Compound, Space group, System, Functional, Remark, Energy of formation [eV]
CaMg2Bi2, P-3m1, "neutral Bi-on-Mg antisite, 30-atom cell, from the pure elements", PBEsol, -, 1.95
trigonal ordered Sn0.0625Ge0.9375, P3m1, "neutral germanium-site vacancy (site 4 of 15), Sn-rich limit, 48-atom supercell", SevenNet-l3i5 (machine-learned potential), -, 1.63
ReO3-type AlF3, -, "neutral aluminum-site vacancy, Al-rich limit, 32-atom supercell", LDA, -, 18.52
cubic IrSi, P213, "neutral silicon-site vacancy, Ir-rich limit, 32-atom supercell", PBEsol, doubtful, 1.18
cubic SnTe, -, "neutral tin antisite on the tellurium site, Te-rich limit, 32-atom supercell", PET-OMat-S (machine-learned potential), -, 1.85
cubic K2S, Fm-3m, "neutral lithium interstitial defect, K-rich limit, 24-atom supercell", MACE-MPA-0 (machine-learned potential), -, 0.65
rhombohedral Hf3N8Si3, R3, "neutral nitrogen-site vacancy (next to 3 Si), 28-atom cell, chemical potentials of the pure elements", PBE, doubtful, 4.47
HfSnSe2Te2, Pm, "neutral Sn-on-Te antisite (next to 2 Hf and 1 Sn), 24-atom cell, from the pure elements", rev-vdW-DF2, doubtful: it includes the strain energy of another functional's geometry, 0.46
trigonal PtS2Se2Sn, P3m1, "neutral platinum-site vacancy, 24-atom cell, chemical potentials of the pure elements", PW91, doubtful: it includes the strain energy of another functional's geometry, 3.27
trigonal Cd3HgSe6Zn2, P3m1, "neutral selenium-site vacancy (site 3 of 6), 36-atom cell, chemical potentials of the pure elements", PET-OMat-S (machine-learned potential), -, 1.65
SnSi4C5, I-4m2, "neutral Sn interstitial, 50-atom cell, from the pure elements", PET-OMat-S (machine-learned potential), -, 10.06
tetragonal GeHfZn2, P4/mmm, "neutral germanium-site vacancy, 32-atom cell, chemical potentials of the pure elements", r2SCAN, doubtful, 0.83
monoclinic GeO8Ti2Zr, Pm, "neutral germanium antisite on the titanium site (site 2 of 2), 24-atom cell, chemical potentials of the pure elements", PBE, -, 4.89
rhombohedral ordered InP0.5As0.5, R3m, "neutral indium-site vacancy (next to 1 As and 3 P), 28-atom cell, chemical potentials of the pure elements", PBE, -, 3.98
NbOI2, P1, "neutral O vacancy, 32-atom cell, from the pure elements", PBE+D3(BJ), -, 5.21
Ga2AlP2As, Cm, "neutral Al interstitial, 36-atom cell, from the pure elements", PET-OMAD-S+D3(BJ) (machine-learned potential), -, 2.27
CdNiO2, R-3m, "neutral O vacancy, 32-atom cell, from the pure elements", LDA, doubtful: it includes the strain energy of another functional's geometry, 3.20
alpha-N4Si3, P31c, "neutral nitrogen-site vacancy (site 2 of 4), N-rich limit, 28-atom supercell", PBE+D3(BJ), doubtful: it includes the strain energy of another functional's geometry, 5.79
trigonal Ge3SiSn2, P3m1, "neutral tin-site vacancy (site 2 of 4), 36-atom cell, chemical potentials of the pure elements", AM05, doubtful: it includes the strain energy of another functional's geometry, 1.10
body-centered cubic Ag3O4P, -, "neutral phosphorus-site vacancy, 32-atom cell, chemical potentials of the pure elements", SevenNet-l3i5 (machine-learned potential), -, 11.48
rhombohedral PtRh, R-3m, "neutral hydrogen interstitial defect, Pt-rich limit, 32-atom supercell", SevenNet-l3i5 (machine-learned potential), -, 0.39
Ge3Si3N8, Pm, "neutral Si vacancy (site 2 of 3), 28-atom cell, from the pure elements", PBEsol+D3(BJ), doubtful: it includes the strain energy of another functional's geometry, 11.79
monoclinic CsGa2RbS4, C2, "neutral rubidium antisite on the cesium site, 32-atom cell, chemical potentials of the pure elements", PBE, -, 0.13
hexagonal GaN6Sc5, P-6m2, "neutral scandium-site vacancy (site 3 of 3), 36-atom cell, chemical potentials of the pure elements", PBEsol, -, 10.18
tetragonal CdMgTe4Zn2, P-4m2, "neutral magnesium-site vacancy, 32-atom cell, chemical potentials of the pure elements", PBE, -, 3.38
trigonal BaEuSi4, P-3m1, "neutral barium-site vacancy, 24-atom cell, chemical potentials of the pure elements", PBE, -, 2.48
Bi2Sb2SeTe5, -, "neutral selenium antisite on the bismuth site (next to 1 Se and 5 Te) in a sheet, 20-atom cell, chemical potentials of the pure elements", PBE, doubtful: it includes the strain energy of another functional's geometry, 1.17
orthorhombic Cd8SSeTe6, Pmm2, "neutral tellurium-site vacancy (site 3 of 3), 32-atom cell, chemical potentials of the pure elements", MACE-MPA-0 (machine-learned potential), -, 2.44
Al3As2Sb, P3m1, "neutral Al vacancy (next to 3 As and 1 Sb), 54-atom cell, from the pure elements", PBEsol, doubtful, 2.91
tetragonal N3Ti2Zr, I4/mmm, "neutral titanium antisite on the zirconium site, 30-atom cell, chemical potentials of the pure elements", MACE-MPA-0 (machine-learned potential), -, -0.12
PbSnO2, P4mm, "neutral Sn vacancy, 32-atom cell, from the pure elements", SevenNet-0 (machine-learned potential), doubtful: it includes the strain energy of another functional's geometry, 2.19
Mo2S3Te, P3m1, "neutral Li interstitial, 36-atom cell, from the pure elements", rev-vdW-DF2, -, -0.27